According to HISS, a Sc vacancy (V_Sc) in cubic O3Sc2 [No. 206] (on Sc bonded to 6 O at 2.12 Å on average, magnetization 1 μB per cell at charge +2 and 0 μB per cell at charge +1) (remark: the same atoms are lower as another defect; the spin is unsure; may be a broken-symmetry spin state; such values missed their lab check) has a relaxation energy (charge +2, from the geometry of charge +1) of 1.38 eV, a Huang Rhys factor (charge +2, from the geometry of charge +1) of 28, an effective phonon energy (charge +2, along the +2/+1 configuration coordinate) of 45 meV, a relaxation energy (charge +1, from the geometry of charge +2) of 1.45 eV, a Huang Rhys factor (charge +1, from the geometry of charge +2) of 27 and an effective phonon energy (charge +1, along the +2/+1 configuration coordinate) of 49 meV.

According to harmonic transition-state theory on RPBE//rev-vdW-DF2, the reaction Ru(tmm)(CO)3* → Ru(CO)3* + tmm* on Ru(10-15) precovered with 11.8 H per nm² (1.69 nm² cell, tmm: trimethylenemethane) (remark: a ligand is bound by another atom than usual; may be too fast, as any rise to the separated fragments isn't counted) has a log10 of the forward rate constant in s⁻¹ (200 °C) of 4.8, a log10 of the forward rate constant in s⁻¹ (300 °C) of 6.3 and a log10 of the forward rate constant in s⁻¹ (400 °C) of 7.4.

At the r2SCAN+rVV10 level, a Cl atom (bonded to W, and to Ir of the surface; one of 4 alike) of intact adsorbed WCl6 on adsorbate-free Ir(111) (θ = 0.98 nm⁻²) (remark: at best metastable, as a reacted form is lower) shows a bond length Cl-W of 2.60 Å, a bond length Cl-Ir (to the surface) of 2.35 Å and a height above the adsorbate-free surface's top heavy atom of 2.4 Å.

At the LDA level, α-In2Se3-type monolayer In2SSe2 (S-In-Se-In-Se, bottom to top) (reversed form, fourfold metal above, in the cell of the polar form with fourfold metal below) (remark: not checked against measurements) shows an energy relative to the polar form of 6.50 meV per 5-atom cell and an electrostatic potential step (vacuum above minus below) of 1.486 V.

At the r2SCAN+rVV10 level, nickel substituting for molybdenum next to one hydrogen adatom in free-standing monolayer 2H-MoS2 (remark: such values missed their lab check) shows a transition level above valence band (+1/0) of 0.35 eV, a transition level below conduction band (+1/0) of 1.42 eV, a transition level relative to the vacuum level (+1/0) of -5.81 eV, a transition level above valence band (0/-1) of 1.22 eV, a transition level below conduction band (0/-1) of 0.55 eV and a transition level relative to the vacuum level (0/-1) of -4.94 eV.

According to PBE0-D3(BJ)//ωB97X-D3(BJ), the gas-phase ion-pair formation e⁻ + As(NEtMe)2(OH) → As(NEtMe)2⁺ + OH⁻ + e⁻ (remark: not checked against measurements) has a thermochemical threshold energy at 0 K of 7.66 eV.

At the PBEsol ΔSCF on r2SCAN+rVV10 geometries level, an N atom (in C16H40N4Ta; bonded to 2 C and Ta; one of 2 alike) of reacted Ta(NtBu)(NEt2)3 (turned into C16H40N4Ta (with H from the slab, on O)) on hydroxylated monoclinic HfO2 (-111) facet with 2.3 terminal OH and 2.3 μ-OH groups per nm² (θ = 0.57 nm⁻²) (remark: its lab check passed, but had no case like this; other products may be lower) shows a core-level N 1s binding energy (from the vacuum level of the adsorbate-free surface, calibrated to one measured line) of 402.71 eV.

According to r2SCAN ΔSCF on r2SCAN+rVV10 geometries, an O atom (bonded to C, and to Al of the surface; O-C 1.21 Å, O-surface Al 1.87 Å; one of 2 alike) of intact adsorbed W(CO)6 on bare AlN(10-10) surface (θ = 1.08 nm⁻²) (remark: its lab check passed, but had no case like this; at best metastable, as a reacted form is lower; a bond of the surface opens) has a core-level O 1s binding energy (from the vacuum level of the adsorbate-free surface, calibrated to one measured line) of 538.04 eV.

According to r2SCAN molecular dynamics, the recoil ejection of AlF from the surface of F/Al(110) at a coverage of 6.7 atoms/nm² (recoil group: whole AlF, direction: outward normal, Al-F bonds to surface: 4, depth of group's Al below highest atom: 1.64 Å, cell: 0.90 nm², temperature: 0 K) (remark: this method missed its lab check on differences between elements' cohesive energies; the threshold for a recoil of one of its atoms alone could be quite different) has a threshold recoil energy of 7.88 eV and a ratio of the threshold recoil energy to the frozen-atom removal energy of 1.17.

According to PBEsol on HSE06 geometries, an As dangling bond (backed by one Al, one Ga and one In) with added OH (charge 0; 0.6 Å into the In0.5Ga0.5As from the interface; nearest its centre are O at 0.6 Å, H at 1.1 Å and As at 1.5 Å) in a stack of Al2O3 film on the As-terminated In0.5Ga0.5As(001) substrate (remark: atoms' shifts narrowly missed their lab check; one small model of the interface; the alloy is an ordered stand-in) has an initial-state Al 2p binding-energy shift caused by the defect (one atom 4.5 Å from the defect's centre) of 0.03 eV.

At the r2SCAN ΔSCF on r2SCAN+rVV10 geometries level, a Ga atom (in CH4GaO; bonded to O and C, and to 2 O of the surface) of the adsorbed product of the step O-GaMe2* + H2O → O-GaMe(OH)* + CH4 (earlier: GaMe3 binds at O-H and loses Me as CH4) on hydroxylated β-Ga2O3(010) (5.8 terminal OH/nm², 5.8 bridging OH/nm²) (θ = 0.73 nm⁻²) (remark: its lab check passed, but had no case like this; its calibration, in a metal, may not carry over; the product may have lower forms) shows a core-level Ga 2p3/2 binding energy (from the vacuum level of the adsorbate-free surface, calibrated to one measured line) of 1122.98 eV.

At the HSE06 on r2SCAN geometries level, a Zn atom (bonded to 4 O and 1 H; to 5 O without the defect; 2.09 Å from the defect) at an O vacancy holding one H (charge +1; as H on metal; the missing O was bonded to 1 Ga and 3 Zn; nearest metals Zn at 1.7 Å, Zn at 2.1 Å, Zn at 2.2 Å, Ga at 3.0 Å and Zn at 3.4 Å) in a-GaZnO (Ga:Zn = 1:5) (remark: such values missed their lab check; a learned potential made the glass) shows a quadrupole coupling C_Q of ⁶⁷Zn of 17.6 MHz.

According to HSE06 on r2SCAN geometries, 4H-SiC:Se (P63mc, 1.56% of C sites, [Se] = 7.6×10²⁰ cm⁻³) (ordered neutral dopants, h site next to 4 Si, undoped-host r2SCAN lattice, site symmetry Cs, no SOC) (remark: not checked against measurements; another form is close in energy, and other methods may prefer it) has a shift on doping of the lowest level into which the conduction band edge splits of -1.164 eV, a spectral weight of the lowest level into which the conduction band edge splits of 12 %, a shift on doping of the second-lowest level into which the conduction band edge splits of -0.096 eV, a spectral weight of the second-lowest level into which the conduction band edge splits of 16 %, a shift on doping of the third-lowest level into which the conduction band edge splits of -0.024 eV and a spectral weight of the third-lowest level into which the conduction band edge splits of 59 %.

At the DD-r2SCAN level, a substitutional Co impurity at the La site (Co_La) in hexagonal La2O3 [No. 164] (net magnetization 6 μB (q = +2), 5 μB (q = +1)) (remark: the same atoms are lower as another defect; the spin is unsure; the host also self-traps holes; from an extrapolated curve; such barriers missed their lab check, and real ones can be far lower) shows a classical capture barrier from the configuration-coordinate curves (hole capture at charge +1) of 0.00 eV.

At the RPBE//r2SCAN+rVV10 level, the reaction O-Sc(C5H5)2* + O3 → O-Sc(C5H5)(C5H5O3)* (oxidant's insertion; following O-H* + ScCp3 → O-Sc(C5H5)2* + CpH; the grafted Sc is bonded to one O and one OH of the surface) on alpha-cristobalite SiO2 (101) surface, single silanol coverage 4.9 /nm² (lateral cell area of 1.63 nm²) (remark: not checked against measurements; one determinant describes ozone poorly) shows an activation barrier (from the adsorbed state) of 0.40 eV, a transition-state energy (relative to the separated reactants) of 0.17 eV and a reverse barrier of 0.79 eV.

According to r²SCAN, an O atom (bonded to 2 In and 2 Zn; 3.25 Å from the defect) at interstitial H (charge -1; as a hydroxyl; nearest metals Ga at 2.3 Å, Zn at 2.4 Å, In at 2.7 Å, Zn at 2.8 Å and In at 2.9 Å) in amorphous In-Ga-Zn-O (In:Ga:Zn = 5:1:3) (remark: not checked against measurements; a learned potential made the glass; it may ionize in a larger cell; metals trap two of the electrons, and in HSE06 such forms are almost never as stable as charge +1; includes a lasting rearrangement of the glass; without the cell's charged background, about 0.2 eV higher per unit of positive charge; with the core hole its sign may differ) has an initial-state O 1s binding-energy shift (relative to its element's mean in the defect-free film) of -0.10 eV and an initial-state O 1s binding-energy shift (relative to the same atom without the defect) of -0.32 eV.

According to HISS, interstitial H near the GeO2/Ge(110) interface (depth of 4.8 Å in amorphous GeO2 from interface 2, 1 O neighbor(s) in charge state +1, 1 O neighbor(s) in charge state -1) (remark: one site in one model; one charge is only metastable; the H stays a proton, with its electrons on the stack's own atoms; its depth differs with its charge; the same calculation in HSE06 missed its lab check) has a transition level above valence band of Ge (+1/0) of 1.58 eV and a transition level above valence band of Ge (+1/-1) of 1.12 eV.

At the LDA + Landauer transport level, Mn substituting for Al at the Σ11 (113)[1-10] symmetric tilt grain boundary in L12 Al3Sc (1.81 solute atoms per nm²) (remark: the same calculation in r2SCAN missed its lab check on pure metals' clean boundaries; the functionals differ widely on the added resistance; what a magnetic solute adds depends strongly on the functional; may not be converged) shows a specific resistance added to the clean boundary's of 0.090 fΩ m², a specific resistance of 1.80 fΩ m², a mean electron reflection probability of 50.8 % and a Landauer conductance per area of 0.2824 ×10¹⁵ S/m².

At the rev-vdW-DF2 level, the reaction Hacac* → acac* + H* on Al/Cu-terminated θ-CuAl2(101) (Hacac: acetylacetone (enol), acac: acetylacetonate) shows a O-H distance in the transition state (breaking bond) of 1.21 Å, a magnitude of the transition state's imaginary frequency (rigid slab) of 1117 cm-1, a net Bader charge on the adsorbate in the transition state of -0.81 e and a zero-point correction to the forward barrier of -0.16 eV.

At the r²SCAN level, a vacancy–Na defect pair (V_O–Na_Sn) in tetragonal OSn (charge +1, atom: Sn with 3 O at 2.13 to 2.14 Å, 2.4 Å from the defect) shows a Bader charge of Sn (ground state) of 1.25 e and a change in the Bader charge of Sn (from the perfect crystal) of -0.07 e.

At the B3LYP-D4/C-PCM level, the third transition state in the aqueous cleavage of the Si-O bond of Si(OSiH3)2(OH)-OH (a cluster model of SiO2) by HO2⁻ (keeping its O-O bond) (3 further explicit waters, etchant at 1 mol/L, associative path; at this point: Si-O breaks) shows a Si-O distance (bond to the leaving group) of 2.190 Å and a magnitude of the imaginary frequency of 102 cm-1.

According to r²SCAN, planar-constrained hexagonal h-AlN with 6.25% of the cations replaced by Mg and 2.08% by Mo (σ = 0, single SQS configuration, Al44Mg3MoN48) (remark: the same calculation in HSE06 missed its lab check) has a calculated band gap (counting any defect levels) of 0.73 eV.

At the r²SCAN level, P on Si's site with added H near the interface of HfO2 on Si(001) (3.1 Å into the Si from interface 1, the upper (001) face of Si against HfO2) (remark: one site in one model; its depth differs with its charge; not checked against measurements) shows a binding energy (positive if bound) relative to interstitial H 7.9 Å into the Si (Fermi level at the VBM of Si) of 1.78 eV, a binding energy (positive if bound) relative to interstitial H 7.9 Å into the Si (Fermi level at mid-gap of Si) of 1.78 eV and a binding energy (positive if bound) relative to interstitial H 7.9 Å into the Si (Fermi level at the CBM of Si) of 1.41 eV.

At the GGA-PBEsol level, Ni replacing Si at the (112)[1-10] STGB in C11b WSi2 (area per solute atom of 0.82 nm²) (remark: not checked against measurements) shows a Rice-Wang change in the work of separation per solute atom (negative if embrittling) (solute at its most stable site on either fracture surface) of 0.71 eV.

According to rev-vdW-DF2, Co(acac)3 adsorbed on Co/Si-terminated CoSi(100) precovered with 1.9 N(CH3)2 per nm² (1.56 nm² cell, acac: acetylacetonate) has a net Bader charge on the adsorbate of -0.96 e, a work function change on adsorption of -0.69 eV and a highest harmonic wavenumber of the adsorbate of 3138 cm-1.

At the r²SCAN level, an O atom (bonded to 3 In and 1 Zn; 3.16 Å from the defect) at an O vacancy holding one H (charge -1; as H on metal; the missing O was bonded to 2 In and 1 Zn; nearest metals In at 1.4 Å, In at 2.0 Å, Zn at 3.1 Å, Zn at 3.2 Å and In at 3.7 Å) in amorphous In-Zn oxide (In:Zn = 2:1) (remark: such values missed their lab check; a learned potential made the glass; metals trap two of the electrons, and in HSE06 such forms are almost never as stable as charge +1; includes a lasting rearrangement of the glass) shows a quadrupole coupling C_Q of ¹⁷O of 2.28 MHz and a field-gradient asymmetry η of 0.27.

At the r²SCAN level, an O atom (neighbours Ga at 1.78 Å (which has 4 O), Zn at 1.95 Å (5 O), Zn at 1.97 Å (4 O); 3.54 Å from the defect) at an O vacancy (charge 0; the missing O was bonded to 3 Ga and 1 Zn; nearest metals Ga at 1.6 Å, Ga at 1.8 Å, Ga at 2.1 Å, Zn at 2.7 Å and Ga at 3.5 Å) in a-GaZnO (Ga:Zn = 5:1) (remark: such values missed their lab check; a learned potential made the glass) shows a quadrupole coupling C_Q of ¹⁷O of -4.91 MHz and a field-gradient asymmetry η of 0.88.

At the rev-vdW-DF2 level, an antiparallel bilayer of H-WTe2 on ZrS2 sliding from AbC AcA to AbC BaB stacking (stacking listed bottom to top, anions in uppercase, layers strained to a common in-plane lattice constant) (remark: not checked against measurements; rough, as the gap is nearly or fully closed; sensitive to the choice of valence shells) shows an interlayer binding energy (in AbC AcA stacking) of 23.25 meV/Å², a sliding barrier (out of AbC AcA stacking) of 38.10 meV per unit cell, a sliding barrier per area (out of AbC AcA stacking) of 3.415 meV/Å², a sliding barrier (out of AbC BaB stacking) of 2.32 meV per unit cell and a peak interlayer shear stress (out of AbC AcA stacking) of 616 MPa.

At the HSE06 level, a N–B defect pair (N_O–B_Si) in zircon-type HfO4Si (energetically preferred configuration in each charge state) (remark: the supercell may bias an open shell's anisotropy; not checked against measurements) shows a change in formation energy at a hydrostatic volume change of -1.5% (charge -1, Fermi level at the valence band top) of -93 meV, a change in formation energy at a hydrostatic volume change of +1.5% (charge -1, Fermi level at the valence band top) of 83 meV, a change in formation energy at -2% biaxial strain in the (001) plane (charge -1, Fermi level at the valence band top) of -119 meV, a change in formation energy at +2% biaxial strain in the (001) plane (charge -1, Fermi level at the valence band top) of 42 meV, a change in formation energy at -1% strain under uniaxial stress along [100] in the most favourable orientation (charge -1, Fermi level at the valence band top) of -47 meV and a change in formation energy at +1% strain under uniaxial stress along [100] in the most favourable orientation (charge -1, Fermi level at the valence band top) of -7 meV.

At the rev-vdW-DF2 level, the HCOO adsorbate on molybdenum (321) with ethylbenzene preadsorbed at an areal density of 1.2 nm⁻² (1.67 nm² cell, PhEt: ethylbenzene) shows a net Bader charge on the adsorbate of -0.73 e, a work function change on adsorption of 0.02 eV and a highest harmonic wavenumber of the adsorbate of 2952 cm-1.

According to LAK ΔSCF on r2SCAN geometries, a hydroxyl's O at interstitial H (charge +1) in amorphous InGaZnO4 (cooled at 270 K/ps) (remark: a learned potential made the glass; without the cell's charged background, about 0.2 eV higher per unit of positive charge; some sites include a lasting rearrangement of the glass) has a core-level O 1s binding-energy shift (relative to its element's mean in the defect-free film, mean over 36 sites) of 1.70 eV, a core-level O 1s binding-energy shift (relative to its element's mean in the defect-free film, lowest of 36 sites) of 0.46 eV, a core-level O 1s binding-energy shift (relative to its element's mean in the defect-free film, highest of 36 sites) of 2.60 eV and a core-level O 1s binding-energy shift (relative to its element's mean in the defect-free film, mean over the 7 sites where it's bonded to 2 In and 1 Zn) of 1.53 eV.

According to LAK on r2SCAN geometries, Zn2SnO4 (P4122) with Ge on 6.25% of the Zn sites (1.5×10²¹ cm⁻³) (periodic array of neutral dopants, site beside 4 O, at the undoped r2SCAN lattice, site symmetry 2, no spin-orbit coupling) (remark: not checked against measurements; another form is close in energy, and other methods may prefer it) has a shift of the valence band edge on doping (aligned at the host's cores) of -0.025 eV, a spectral weight kept by the valence band edge of 97 % and a share of the valence band edge on Ge of 0.1 %.